DFT results

* tetragonal Ni₂AuGa [P4/mmm, no. 123], -2.4% biaxial strain in the (001) plane: HSE12s calculated energy band gap 0.00 eV
* KInC2O6 [R-3]: r²SCAN unit-cell parameter a 4.962 angstrom, c 18.56 angstrom, mass per unit volume 3.448 g cm⁻³, average nearest-neighbor distance ⟨dNN⟩ 1.515 angstrom, shortest K–neighbor distance in the first coordination shell 2.714 angstrom, first-shell K bond distance (max.) 2.714 angstrom